{"compound": "reaction Zr(CH3O)(MeCp)2(CH3)* → Zr(CH3O)(MeCp)(CH3)* + (MeCp)* on Si-terminated ZrSi2(021) (axes c < a < b)", "method": "RPBE//rev-vdW-DF2", "remark": "the saddle is mainly another motion than the bond's breaking", "activation barrier from the adsorbed reactant [eV]": 2.52, "energy of the transition state relative to the gas-phase reactant [eV]": 2.58}
{"compound": "reaction SiH3CH3* → CH3* + SiH3* on Si-terminated CoSi2(111) precovered with 3.4 acac per nm²", "system": "1.49 nm² cell, acac: acetylacetonate", "method": "rev-vdW-DF2", "remark": "this method missed its lab check on clean surfaces' barriers; the surface itself rearranges; the layer has a lower arrangement that the search missed; the layer rearranges into a higher form than its reference, and a lower one may exist; the barrier may be too low, as DFT didn't follow the whole path", "activation barrier from the adsorbed reactant [eV]": 1.69}
{"compound": "Mo(N(CH3)2)3(NH3)* → Mo(N(CH3)2)3(NH2)* + H* on Mo/N-terminated β-Mo2N(001)", "method": "rev-vdW-DF2", "remark": "this method missed its lab check; the barrier may be too low, as DFT didn't follow the whole path", "activation barrier from the adsorbed reactant [eV]": 1.04}
{"compound": "decomposition of chemisorbed or physisorbed CNH to surface-bound CN and H on Al/Ru-terminated RuAl(110)", "method": "r²SCAN+rVV10//rev-vdW-DF2", "remark": "the same calculation in rev-vdW-DF2 missed its lab check; the slab's lower magnetic state isn't used", "activation barrier from the adsorbed reactant [eV]": 0.63}
{"compound": "the reaction Rh(acac)(cod)* → Rh(cyclo[CH2CH2CHCHCH2CHCHCH])(acac)* + H* on Rh(211) precovered with 7.3 CO per nm²", "system": "1.78 nm² cell, acac: acetylacetonate, cod: 1,5-cyclooctadiene", "method": "rev-vdW-DF2", "remark": "this method missed its lab check on clean surfaces' barriers", "activation barrier from the adsorbed reactant [eV]": 1.44}
{"compound": "reaction HfH(NH2)CpCl2* → HfHCpCl2* + NH2* on Hf/N-terminated HfN(100)", "method": "RPBE//rev-vdW-DF2", "activation barrier from the adsorbed reactant [eV]": 0.85}
{"compound": "the reaction Al(CH3CH(CH2)CH3)(Cp)* → Al(Cp)* + CH3CH(CH2)CH3* on Al/Cu-terminated θ-CuAl2(101)", "method": "RPBE//rev-vdW-DF2", "activation barrier from the adsorbed reactant [eV]": 0.56}
{"compound": "the reaction cyclo[CCCHCHCHCH]* → CCHCHCHCHC* on Ir(100)", "method": "rev-vdW-DF2", "remark": "this method missed its lab check", "activation barrier from the adsorbed reactant [eV]": 1.70}
{"compound": "the reaction cyclo[C(CH3)(NCH3)N(CH3)SiH]* → SiHC(CH3)(NCH3)2* on Ni(111)", "method": "optB88-vdW//rev-vdW-DF2", "remark": "the same calculation in rev-vdW-DF2 missed its lab check; only an estimate, as no saddle converged; further bonds break past the saddle", "activation barrier from the adsorbed reactant [eV]": 1.73}
{"compound": "Zr(CH3)I3* → ZrI3* + CH3* on aluminum-terminated D0₂₃-phase ZrAl3(110)", "method": "RPBE//rev-vdW-DF2", "activation barrier from the adsorbed reactant [eV]": 0.49}
{"compound": "reaction SiH3N(CH3)2* → N(CH3)2* + SiH3* on Ni-terminated δ-Ni2Si(100) (axes b < a < c) precovered with 3.8 N(CH3)2 per nm²", "system": "slab area 1.05 × 10⁻¹⁴ cm² per cell", "method": "optB88-vdW//rev-vdW-DF2", "remark": "the same calculation in rev-vdW-DF2 missed its lab check on clean surfaces' barriers; the surface itself rearranges; the layer rearranges into a higher form than its reference, and a lower one may exist; the barrier may be too high, as the path starts above the reactants' lowest state", "activation barrier from the adsorbed reactant [eV]": 2.05}
{"compound": "elementary step HCOOH* → HCOO* + H* on C2H5-covered Ru(0001) with 4.9 preadsorbed C2H5 per nm²", "system": "slab area 1.02 × 10⁻¹⁴ cm² per cell", "method": "rev-vdW-DF2", "remark": "this method missed its lab check on clean surfaces' barriers; the layer has a lower arrangement that the search missed; the search may have missed a lower arrangement of the layer", "activation barrier from the adsorbed reactant [eV]": 0.29, "reverse activation barrier from the separately adsorbed products [eV]": 1.59, "energy of the transition state less that on the clean surface, both relative to the gas [eV]": 0.12}
{"compound": "SiH(CH3)3(a) → SiH(CH3)2(a) + CH3(a) on Mo(110) precovered with 4.5 × 10¹⁴ N(CH3)2/cm²", "system": "slab area 1.12 × 10⁻¹⁴ cm² per cell", "method": "rev-vdW-DF2", "remark": "this method missed its lab check on clean surfaces' barriers; the layer rearranges into a higher form than its reference, and a lower one may exist; the barrier may be too low, as DFT didn't follow the whole path", "activation barrier from the adsorbed reactant [eV]": 1.97, "energy of the transition state relative to the gas-phase reactant [eV]": 1.62}
{"compound": "reaction AlH(Me-amd)* → AlH* + Me-amd* on Al-terminated NiAl(100)", "system": "Me-amd: N,N'-dimethylacetamidinate", "method": "rev-vdW-DF2", "remark": "this method missed its lab check", "activation barrier from the adsorbed reactant [eV]": 0.66}
{"compound": "the reaction SiH3N(CH3)2* → N(CH3)2* + SiH3* on Si-terminated tetragonal WSi2(112) precovered with 18.5 W per nm²", "system": "1.24 nm² cell", "method": "rev-vdW-DF2", "remark": "this method missed its lab check on clean surfaces' barriers; a pose with a barely broken bond is lower; an adsorbed state may be short-lived; it may split as it lands; the barrier may be too high, as the path starts above the reactants' lowest state; the layer is metastable; further bonds break past the saddle", "activation barrier from the adsorbed reactant [eV]": 0.94}
{"compound": "dissociation of adsorbed Si2Cl6 into adsorbed SiCl2SiCl3 and Cl on Br-covered, Si-terminated tetragonal MoSi2(112) (4.8 Br nm⁻²)", "system": "simulation cell of 1.24 nm² in the surface plane", "method": "RPBE//rev-vdW-DF2", "remark": "the surface itself rearranges; the layer rearranges into a higher form than its reference, and a lower one may exist; the saddle is mainly another motion than the bond's breaking; the reactant is unbound in this method, so this means little", "activation barrier from the adsorbed reactant [eV]": 3.32}
{"compound": "the reaction SiH2I2* → SiHI2* + H* on Ni/Si-terminated NiSi(111) precovered with 1.9 (EtCp) per nm²", "system": "1.54 nm² cell", "method": "optB88-vdW//rev-vdW-DF2", "remark": "the same calculation in rev-vdW-DF2 missed its lab check on clean surfaces' barriers; the saddle has no imaginary mode on a rigid slab", "activation barrier from the adsorbed reactant [eV]": 0.02, "reverse activation barrier from the separately adsorbed products [eV]": 1.36, "energy of the transition state relative to the gas-phase reactant [eV]": -0.90}
{"compound": "the reaction HI* → H* + I* on Si-terminated PtSi(011) (axes b < a < c) precovered with 6.3 I per nm²", "system": "1.58 nm² cell", "method": "optB88-vdW//rev-vdW-DF2", "remark": "the same calculation in rev-vdW-DF2 missed its lab check on clean surfaces' barriers; the surface itself rearranges", "activation barrier from the adsorbed reactant [eV]": 0.94, "reverse activation barrier from the separately adsorbed products [eV]": 0.86, "energy of the transition state relative to the gas-phase reactant [eV]": 0.63}
{"compound": "reaction Ru(dmbd)* → Ru(CH3C(CH)C(CH2)CH3)* + H* on Ru/Si-terminated CsCl-type RuSi(110) precovered with 14.4 Si per nm²", "system": "0.97 nm² cell, dmbd: 2,3-dimethylbutadiene", "method": "RPBE//rev-vdW-DF2", "remark": "the barrier may be too high, as the path starts above the reactants' lowest state; the surface itself rearranges; the layer rearranges into a higher form than its reference, and a lower one may exist; the barrier may be too low, as DFT didn't follow the whole path", "activation barrier from the adsorbed reactant [eV]": 1.99}
{"compound": "the reaction SiH3SiH2* → SiH3* + SiH2* on Si-terminated Mo3Si(110) precovered with 14.8 Si per nm²", "system": "1.35 nm² cell", "method": "RPBE//rev-vdW-DF2", "remark": "the layer has a lower arrangement that the search missed", "activation barrier from the adsorbed reactant [eV]": 0.97, "energy of the transition state less that on the clean surface, both relative to the gas [eV]": 1.76}
{"compound": "CH2NCH2* → CH2NCH* + H* on Al/Cu-terminated η2-CuAl(001) (axes b < c < a)", "method": "RPBE//rev-vdW-DF2", "remark": "only an estimate, as no saddle converged", "activation barrier from the adsorbed reactant [eV]": 1.05}
{"compound": "reaction Mo(C6H6)* → Mo* + C6H6* on Si-terminated Mo5Si3(110)", "method": "RPBE//rev-vdW-DF2", "remark": "only an estimate, as no saddle converged; the top lies below the separated reactants or products", "activation barrier from the adsorbed reactant [eV]": 1.66}
{"compound": "reaction AlCpI2* → AlCpI* + I* on Al/Co-terminated CoAl(110)", "method": "RPBE//rev-vdW-DF2", "remark": "a bond is so stretched that an adsorbate may be little more than its pieces; an adsorbate's ring lies on the surface, and has nearly left its metal; close to its periodic image, so may depend on the cell's size", "activation barrier from the adsorbed reactant [eV]": 0.37}
{"compound": "HfBr3* → HfBr2* + Br* on Si-terminated HfSi(210) (b < c < a)", "method": "RPBE//rev-vdW-DF2", "remark": "the saddle has no imaginary mode on a rigid slab", "activation barrier from the adsorbed reactant [eV]": 0.65}